Calculated properties

compound  symmetry  functional  result
orthorhombic CdCu<sub>2</sub>GeSe<sub>2</sub>Te<sub>2</sub>  Fmm2  the study of doping limits (r²SCAN+rVV10, against HSE06's band edges)  n-type doping limit below the conduction band minimum 0.19 eV; p-type doping limit above the VBM -0.14 eV; minimum of the electron and hole doping limits -0.14 eV
hexagonal BiCuSr  P6<sub>3</sub>/mmc  r²SCAN+rVV10  shear modulus 34 GPa; Young's modulus (Y) 82 GPa